At the r2SCAN level, PdPtIn2 in Fm-3m (on the lattice of PdNiIn2) shows a density of states within about 0.2 eV of the Fermi energy of 0.285 states/eV per atom and an average Fermi velocity of 11.96 10⁵ m/s.
At the r2SCAN level, Sr2RuGa in R3m (+1.5% biaxial strain in the (0001) plane, other dimensions held) shows a density of states within about 0.2 eV of the Fermi energy of 0.795 states/eV per atom, an average Fermi velocity of 3.868 10⁵ m/s, a strain energy of 5.174 meV/atom and an average in-plane stress (tensile positive) of 1.601 GPa.
At the PBEsol level, Hf4AuSnN2 in P-6m2 shows a density of states within about 0.2 eV of the Fermi energy of 0.369 states/eV per atom, a Voigt–Reuss–Hill shear modulus of 88.78 GPa, a Young's modulus (Voigt–Reuss–Hill average) of 228.3 GPa, a c11 of 278.7 GPa, a c12 of 108.8 GPa and a c13 of 132.3 GPa.
According to r2SCAN, TiTaNb2W4 in C2/m has a density of states within about 0.2 eV of the Fermi energy of 0.957 states/eV per atom.
At the vdW-DF-cx level, TaNb2C2 in R-3m shows a density of states within about 0.2 eV of the Fermi energy of 0.374 states/eV per atom.
According to HSE06, Al3B2NAs4 in R3m has a density of states within about 0.2 eV of the Fermi energy of 0.023 states/eV per atom.
According to HSE06, PtAu2Zn3 in P4/mmm has a density of states within about 0.2 eV of the Fermi energy of 0.226 states/eV per atom.
At the MS2 level, ScRh2PtB in P4/mmm shows a density of states within about 0.2 eV of the Fermi energy of 0.054 states/eV per atom.